1. ZnS in F-43m, N on S's site at the S core of the 30° Shockley partial, Burgers vector 1/6⟨112⟩, line along ⟨110⟩, glide plane (111), core structure: glide set, unreconstructed, one defect per 15.2 Å of line: DFT-r2SCAN (remark: not checked against measurements) transition level above the bulk valence band (0/-1, in the bulk) 0.12 eV
2. reaction ZrCpCl3* + H* → ZrCl3* + CpH* on Si-terminated ZrSi2(021) (axes c < a < b): harmonic transition-state theory on r2SCAN+rVV10//rev-vdW-DF2 (remark: the same calculation in rev-vdW-DF2 missed its lab check on barriers; the saddle is only one stage's, and another may be higher; DFT didn't follow the whole path) log10 of the forward rate constant in s⁻¹ (200 °C, per site at unit coverages) -10.0, log10 of the forward rate constant in s⁻¹ (300 °C, per site at unit coverages) -5.8, log10 of the forward rate constant in s⁻¹ (400 °C, per site at unit coverages) -2.9, log10 of the backward rate constant in s⁻¹ (300 °C, per site at unit coverages) -4.7
3. SiH3Cl* dissociating to SiH3* + Cl* on Ni/Si-terminated NiSi(111) at 1.9 acac/nm², 1.54 nm² cell, acac: acetylacetonate: harmonic transition-state theory on RPBE//rev-vdW-DF2 (remark: getting through the layer probably has a higher barrier) log10 of the backward rate constant in s⁻¹ (300 °C, per site at unit coverages) -0.6, log10 of the reaction probability per collision from the gas (300 °C, if the layer doesn't block it) -10.3
4. amorphous In2O3, In atom (bonded to 6 O at 2.01 to 2.60 Å), defect-free, quenched sample 5: DFT-r2SCAN (remark: such values missed their lab check, which had only other elements; a learned potential made the glass) quadrupole coupling C_Q of ¹¹⁵In -390 MHz, field-gradient asymmetry η 0.32
5. amorphous gallium zinc oxide with an atomic Ga:Zn ratio of 1:2, O atom (bonded to 1 Ga and 2 Zn; 3.54 Å from the defect) at interstitial H (charge -1; as a hydroxyl; nearest metals Zn at 2.5 Å, Ga at 2.5 Å, Zn at 2.6 Å, Ga at 2.7 Å and Zn at 2.8 Å): LAK on r2SCAN geometries (remark: such values missed their lab check; a learned potential made the glass; it may ionize in a larger cell; metals trap two of the electrons, and in HSE06 such forms are almost never as stable as charge +1; the sign means little, as η is near 1) quadrupole coupling C_Q of ¹⁷O -4.08 MHz
6. Al-substituted cubic ZnS (F-43m) ([Al] = 8.0×10²⁰ cm⁻³, 3.12% of Zn sites), periodic dopants in the neutral charge state, lattice vectors of the r2SCAN-relaxed undoped host, spin-orbit effects omitted: TASK on r2SCAN geometries (remark: not checked against measurements; the Fermi level is uncertain; the sampled k-points may miss some valleys) Fermi level above the conduction band edge 0.857 eV
7. bilayer of GaSe-type Ga2SSe (Se-Ga-Ga-S from the bottom) on SnS2 sliding from AbC AbbA to AbC BccB stacking, atomic planes listed from the bottom, A/B/C for anions, layers strained to share one in-plane unit cell: r2SCAN+rVV10 (remark: not checked against measurements) interlayer binding energy (in AbC BccB stacking) 15.43 meV/Å², sliding barrier (out of AbC BccB stacking) 15.09 meV per unit cell, sliding barrier per area (out of AbC BccB stacking) 1.300 meV/Å², sliding barrier (out of AbC AbbA stacking) 13.30 meV per unit cell
8. MFM capacitor at 0 V (ferroelectric: Pca21 Hf0.5Zr0.5O2 (111), both electrodes: Ir (111)), 6 cation planes thick, ordered alloy, fcc Ir strained to fit the film, abrupt single-domain model, polarization counted from cubic fluorite, with 1/2 O removed and 1/2 F added for each outermost cation at its top interface, polarized away from the top interface: PBEsol with a finer k-mesh on r2SCAN+rVV10 geometries (remark: not checked against measurements; includes any change in the interface's reconstruction) energy change from the stoichiometric interface (relative to O2 and F2 at 0 K, uncorrected) -0.39 eV per O replaced
9. CuAu-I ordered InGaAs2 in P-4m2, Te on As's site next to Zn on Ga's site, an ordered alloy, in its lowest form at each charge: DFT-r2SCAN (remark: not checked against measurements) relaxation volume (charge 0) 11.9 Å³, slope of the formation energy with tensile biaxial strain in the (001) plane (charge 0) -56 meV/%, slope of the formation energy with tensile strain under uniaxial stress along [100] of the tetragonal cell (charge 0, minimum over orientations) -34 meV/%, slope of the formation energy with tensile strain under uniaxial stress along [100] of the tetragonal cell (charge 0, maximum over orientations) -21 meV/%
10. NH2- and H-passivated Si(100)-2×1 (one of each per dimer, NH2 lining one side of the row and H the other), O atom (bonded to 2 Si of the surface; O-surface Si 1.63 to 1.71 Å) of reacted RuO4 (split into ORu (on Si) and 3 × O (on Si)), areal coverage of 0.85 per square nanometer: HSE06 ΔSCF on r2SCAN+rVV10 geometries (remark: its lab check passed, but had no case like this; other products may be lower) core-level O 1s binding energy (from the vacuum level of the adsorbate-free surface, calibrated to one measured line) 534.92 eV
11. amorphous indium zinc oxide with an atomic In:Zn ratio of 5:1, In atom (bonded to 5 O; 2.70 Å from the defect) at an O vacancy with one H 2.3 Å away (charge -1; as H on metal; the missing O was bonded to 1 In and 2 Zn; the metals nearest to the vacant site are Zn at 1.5 Å, Zn at 1.6 Å, In at 1.8 Å, In at 3.0 Å and In at 3.7 Å): HSE06 on r2SCAN geometries (remark: such values missed their lab check, which had only other elements; a learned potential made the glass; it may ionize in a larger cell; metals trap two of the electrons, and in HSE06 such forms are almost never as stable as charge +1) quadrupole coupling C_Q of ¹¹⁵In 237 MHz
12. ZrF4 in amorphous form, reaction Zr(OCH3)4* → Zr vacancy + Zr(OCH3)4(g) at a top Zr atom (originally bonded to 6 F), 1.39 nm² slab cell: HSE06-D3(BJ)//r2SCAN+rVV10 (remark: not checked against measurements; a state may be metastable; one site of one small amorphous model) desorption energy of the etch product 3.34 eV
13. the gas-phase ligand exchange SnCl4 + BBr3 → SnBrCl3 + BBr2Cl: transition-state theory with Eckart tunneling on CCSD(T)//ωB97X-D3(BJ) (remark: not checked against measurements; part of the path wasn't followed, so the barrier may be higher; its basis overbinds saddles with such heavy atoms, so the barrier is probably too low) log10 of the rate constant in cm³ molecule⁻¹ s⁻¹ (100 °C, high-pressure limit) -21.9, log10 of the rate constant in cm³ molecule⁻¹ s⁻¹ (200 °C, high-pressure limit) -20.4, log10 of the rate constant in cm³ molecule⁻¹ s⁻¹ (300 °C, high-pressure limit) -19.5, log10 of the rate constant in cm³ molecule⁻¹ s⁻¹ (400 °C, high-pressure limit) -18.7
14. B_ad on free-standing ML 2H-MoSe2: r2SCAN+rVV10 (remark: the same atoms are lower as another defect; not checked against measurements) binding energy of the free neutral atom to the sheet (positive if bound) 2.67 eV
15. α-cristobalite SiO2(101) with 4.9 single silanols per nm², band of the symmetric Si-O stretch of O bonded to two Si (mixed with the motion of the slab's own bonds; one mode per cell) at the reacting site after the step O-H* + SiPh(OMe)3 → O-SiPh(OMe)2* + MeOH, 1.6 nm² cell: r2SCAN+rVV10 (remark: not checked against measurements; the product may have lower forms; less sure, as it couples to atoms that were held) infrared intensity (per cell, field normal to the surface) 1.0 km/mol
16. diamond (carbon), Hf_C, global-minimum configuration found for each charge state: DFT-HSE06 lowest principal value of the elastic dipole (positive if it expands the crystal) (charge 0) 21.8 eV, middle principal value of the elastic dipole (positive if it expands the crystal) (charge 0) 58.1 eV, highest principal value of the elastic dipole (positive if it expands the crystal) (charge 0) 58.1 eV
17. SiMe2(NMe2)2 adsorbed on fluorinated rutile SnO2(110), with 4.7 terminal F and 4.7 bridging F per nm², not dissociated, surface concentration 0.78E14 cm-2: r2SCAN+rVV10 (remark: the gap nearly closes, so it's sensitive to the cell and method) shortest nonbonded distance from adsorbate H to surface F 2.43 Å, largest change in Si-N bond length on adsorption 0.030 Å, largest change in Si-C bond length on adsorption -0.023 Å, largest change in C-H bond length on adsorption -0.010 Å
18. amorphous Ta2O5 network, reaction Ta-O + HCl → Ta-Cl + H-O of one molecule with one Ta-O bond, lowest value found among bonds of this type: r2SCAN on r2SCAN+rVV10 geometries (remark: the same calculation in r2SCAN+rVV10 missed its lab check on reaction energies; a learned potential made the glass; the search is unsure in glasses with a metal; the attacked bond doesn't fully break) reaction energy (from the free gas and the empty glass, negative if favourable) -0.72 eV
19. CH2CH(ads) → C2H2(ads) + H(ads) on Al-terminated D023-ZrAl3(110): rev-vdW-DF2 C-H distance in the transition state (breaking bond) 1.42 Å, magnitude of the transition state's imaginary frequency (rigid slab) 674 cm-1, net Bader charge on the adsorbate in the transition state -2.00 e, zero-point correction to the forward barrier -0.17 eV
20. Ir(110)/m-ZrO2(001) (P21/c)/Ir(110) capacitor under short-circuit boundary conditions, 8-cation-plane film at the polar phase's lattice, twofold axis a ∥ the polar phase's long axis, fcc Ir strained to fit the film, abrupt single-domain: TASK on r2SCAN+rVV10 geometries (remark: not checked against measurements) out-of-plane electric field in the film (magnitude) 0.0 MV/cm
21. hydroxylated (0001) surface of α-Al2O3 at a bridging OH coverage of 15.3 nm⁻², band of the Al-O stretch of OH bonded to two Al and Hf (mixed with the Hf-O stretch of OH bonded to Hf; one mode per cell) at the reacting site after the step O-HfCl3* + H2O → O-HfCl2(OH)* + HCl (earlier: HfCl4 binds at O-H and loses Cl as HCl), 1.4 nm² per periodic cell: DFT-PBEsol (remark: the product may have lower forms) mean length of the stretching bonds 1.864 Å
22. gas-phase silyl group transfer between SiH2I2 and Si2Cl6 producing SiH2ISiCl3 and SiCl3I: PW6B95-D3(BJ)//ωB97X-D3(BJ) (remark: not checked against measurements; a lower saddle may exist) activation enthalpy at 298 K (from separated reactants, singlet path) 265.8 kJ/mol
23. amorphous indium gallium oxide with an atomic In:Ga ratio of 3:1, Ga atom (bonded to 4 O; 2.01 Å from the defect) at an O vacancy (charge +2; the missing O was bonded to 2 In and 2 Ga; nearest metals Ga at 2.0 Å, Ga at 2.1 Å, In at 2.6 Å, In at 2.7 Å and In at 3.6 Å): DFT-r2SCAN (remark: such values missed their lab check; a learned potential made the glass; the sign means little, as η is near 1) quadrupole coupling C_Q of ⁷¹Ga 16.5 MHz, field-gradient asymmetry η 0.98
24. fluorinated monoclinic HfO2(-111), with 18.3 F per nm², reaction Hf* + 4 F* → Hf vacancy + HfF4(g) at a top Hf atom (originally bonded to 6 F; already out on the surface, 6.3 Å from its lattice site), in a rebuilt form of the surface, 1.31 nm² cell: ωB97M-V//r2SCAN+rVV10 (remark: not checked against measurements; the surface has many rebuilt forms, and lower ones may exist; the surface is metastable, as it has a lower form) desorption energy of the etch product 2.59 eV